Computed values

DFT-r2SCAN run on Au2 Ba1 Pt3 (10-10) in P6/mmm, top layer Au, then 2 Pt and, on the other side, top layer BaPt, then Au finished: averaged surface energy E_surf = 1.29 J m⁻², isotropic part of the mean tensile surface stress = 1.5 N/m
DFT-r2SCAN run on Cu1 Fe2 In1 Se4 (110) in I-42m, top layer Se, then 2 Fe and, on the other side, top layer CuInSe2, then Se finished: averaged surface energy E_surf = 0.40 J m⁻², isotropic part of the mean tensile surface stress = 0.3 N/m
DFT-r2SCAN run on P4 Ru6 Zr1 (20-21) in P-6m2, top layer P, then Ru and, on the other side, top layer P, then 2 P finished: averaged surface energy E_surf = 2.03 J m⁻², isotropic part of the mean tensile surface stress = 2.7 N/m
DFT-r2SCAN run on Nb10 Si7 (0001) in P-31m, top layer Nb2Si, then 3 Si and, on the other side, top layer 3 Si, then 3 Nb finished: averaged surface energy E_surf = 2.23 J m⁻², isotropic part of the mean tensile surface stress = 3.2 N/m
DFT-r2SCAN run on Ge1 Ni4 Si3 (100) in P21/m, top layer 2 Si, then 4 Ni and, on the other side, top layer GeSi, then 4 Ni finished: averaged surface energy E_surf = 2.23 J m⁻², isotropic part of the mean tensile surface stress = 2.1 N/m
DFT-r2SCAN run on DyPdZn in P-62m, (10-10) surface, ending in DyPdZn over Zn and, on the other side, ending in Zn over Pd finished: averaged surface energy E_surf = 1.32 J m⁻², isotropic part of the mean tensile surface stress = 0.4 N/m
DFT-r2SCAN run on Co4 Ge6 Mn1 (110) in I-42m, top layer Ge, then Co and, on the other side, top layer MnCo2Ge2, then Ge finished: averaged surface energy E_surf = 1.32 J m⁻², isotropic part of the mean tensile surface stress = 1.4 N/m
DFT-r2SCAN run on Al20 Pr1 Ti2 (111) in Fd-3m, top layer Pr, then 3 Al and, on the other side, top layer 3 Al, then 3 Al and 6 Al finished: averaged surface energy E_surf = 1.13 J m⁻², isotropic part of the mean tensile surface stress = 2.0 N/m
DFT-r2SCAN run on O9 Pb3 Ti2 Zr1 (010) in Pmm2, top layer PbO, then TiO2, PbO and TiO2 and, on the other side, top layer ZrO2, then PbO finished: averaged surface energy E_surf = 0.83 J m⁻², isotropic part of the mean tensile surface stress = 2.4 N/m
DFT-r2SCAN run on Cu3Ti-type Cu3Sn (010), top layer CuSn, then 2 Cu and, on the other side, top layer 2 Cu, then CuSn finished: averaged surface energy E_surf = 1.15 J m⁻², isotropic part of the mean tensile surface stress = 0.7 N/m
DFT-r2SCAN run on Ba6Ge5N2 in Pmmn, (011) surface, ending in Ge over Ba (out of BaGe) and Ge and, on the other side, ending in Ba over Ge (out of BaGe) and Ge finished: averaged surface energy E_surf = 0.66 J m⁻², isotropic part of the mean tensile surface stress = 0.5 N/m
DFT-r2SCAN run on Ca3 Ga5 (001) in Cmcm, top layer Ca, then Ga and, on the other side, top layer CaGa, then Ca finished: averaged surface energy E_surf = 0.86 J m⁻², isotropic part of the mean tensile surface stress = 0.7 N/m
DFT-r2SCAN run on B4 Co11 Tb3 (10-10) in P6/mmm, top layer Tb3Co3, then CoB2 and, on the other side, top layer CoB2, then 6 Co finished: averaged surface energy E_surf = 2.30 J m⁻², isotropic part of the mean tensile surface stress = 1.8 N/m
DFT-r2SCAN run on LaNiPdSi2 in I-4m2, (001) surface, ending in half a plane of La over Si finished: averaged surface energy E_surf = 1.51 J m⁻², isotropic part of the mean tensile surface stress = 1.4 N/m
DFT-r2SCAN run on Al1 Pd5 Si1 (101) in P4/mmm, top layer Pd, then Pd and Pd and, on the other side, top layer Pd, then Pd and AlSi finished: averaged surface energy E_surf = 1.60 J m⁻², isotropic part of the mean tensile surface stress = 1.9 N/m
DFT-r2SCAN run on La1 Mg1 Ni1 Sn2 (001) in P4/nmm, top layer 2 Mg, then Sn and, on the other side, top layer Sn, then La finished: averaged surface energy E_surf = 1.13 J m⁻², isotropic part of the mean tensile surface stress = 1.0 N/m
r²SCAN+rVV10 run on Ag1 Cu1 Ge1 Te4 Zn1 (001) in I-4, top layer AgCu, then 2 Te and, on the other side, top layer 2 Te, then ZnGe finished: averaged surface energy E_surf = 0.60 J m⁻², isotropic part of the mean tensile surface stress = 0.2 N/m
DFT-r2SCAN run on Al20 La1 V2 (100) in Fd-3m, top layer half a plane of Al, then Al and, on the other side, top layer half a plane of Al, then 2 Al finished: averaged surface energy E_surf = 1.25 J m⁻², isotropic part of the mean tensile surface stress = 1.1 N/m
r²SCAN+U run on melilite-type Sr2MnSi2O7 (110), top layer SiO, then 2 O and, on the other side, top layer Sr, then 2 O finished: averaged surface energy E_surf = 1.17 J m⁻², occupied surface-state energy relative to the VBM = 0.17 eV, unoccupied surface-state depth (Ec − Ess) = 0.65 eV, isotropic part of the mean tensile surface stress = -0.1 N/m
DFT-r2SCAN run on PdP3 in Im-3, (211) surface, ending in P over P and 2 Pd and, on the other side, ending in P over P, P and Pd2P2 finished: averaged surface energy E_surf = 0.89 J m⁻², isotropic part of the mean tensile surface stress = 0.8 N/m
DFT-r2SCAN run on S2 Se1 Zn3 (101) in Cc, top layer S2 Se1 Zn3, then S2 Se1 Zn3 finished: averaged surface energy E_surf = 0.50 J m⁻², isotropic part of the mean tensile surface stress = 0.3 N/m
r²SCAN+rVV10 run on Ag3SbTe4 in C2/m, (100) surface, ending in Ag2Te2 over AgSbTe2 and, on the other side, ending in AgSbTe2 over Ag2Te2 finished: averaged surface energy E_surf = 0.46 J m⁻², isotropic part of the mean tensile surface stress = 1.0 N/m
DFT-r2SCAN run on Ga7 Pd3 (100) in Im-3m, top layer Pd4Ga4, then PdGa4 and, on the other side, top layer PdGa4, then 2 Ga finished: averaged surface energy E_surf = 1.19 J m⁻², isotropic part of the mean tensile surface stress = 0.1 N/m
DFT-r2SCAN run on Cu1 Ga4 Ir3 Sr2 (001) in P-4m2, top layer Ga, then IrCu and, on the other side, top layer Sr, then Ir finished: averaged surface energy E_surf = 1.13 J m⁻², isotropic part of the mean tensile surface stress = 1.4 N/m
DFT-r2SCAN run on Ga1 N5 Sr6 (10-11) in P63/mcm, top layer GaN, then Sr and, on the other side, top layer Sr, then N, Sr and SrN finished: averaged surface energy E_surf = 0.94 J m⁻², occupied surface-state energy relative to the VBM = 0.19 eV, isotropic part of the mean tensile surface stress = 0.0 N/m
DFT-r2SCAN run on Ca2 Ga1 Pd3 Si4 (001) in P-4m2, top layer Pd, then 2 Si and, on the other side, top layer Ca, then Si finished: averaged surface energy E_surf = 1.34 J m⁻², isotropic part of the mean tensile surface stress = 1.4 N/m
DFT-r2SCAN run on Cu1 Mg3 Rh1 Y3 Zn1 (11-20) in P-6, top layer 2 Mg, then RhCuZn and, on the other side, top layer Mg, then Y finished: averaged surface energy E_surf = 1.13 J m⁻², isotropic part of the mean tensile surface stress = 0.9 N/m
DFT-r2SCAN run on hP16-WB3 (0001), top layer half a plane of W, then 3 B finished: averaged surface energy E_surf = 4.08 J m⁻², isotropic part of the mean tensile surface stress = -0.7 N/m
DFT-r2SCAN run on Ni7 Pt1 (110) in Fm-3m, top layer 4 Ni, then Ni3Pt and, on the other side, top layer Ni3Pt, then 4 Ni finished: averaged surface energy E_surf = 2.32 J m⁻², isotropic part of the mean tensile surface stress = 2.0 N/m
DFT-r2SCAN run on Fe1 Ge1 Mn2 (111) in F-43m, top layer half a plane of Mn, then Ge and, on the other side, top layer half a plane of Mn, then Mn and Fe finished: averaged surface energy E_surf = 1.62 J m⁻², isotropic part of the mean tensile surface stress = 1.5 N/m
r²SCAN+rVV10 run on Cd1 Te3 Zn2 (33-1) in Cc, top layer Cd1 Te3 Zn2, then Cd1 Te3 Zn2 finished: averaged surface energy E_surf = 0.41 J m⁻², isotropic part of the mean tensile surface stress = 0.3 N/m
DFT-r2SCAN run on VSbO4 in I41md, (110) surface, ending in 2 O over VSb finished: averaged surface energy E_surf = 1.01 J m⁻², occupied surface-state energy relative to the VBM = 0.17 eV, isotropic part of the mean tensile surface stress = -0.7 N/m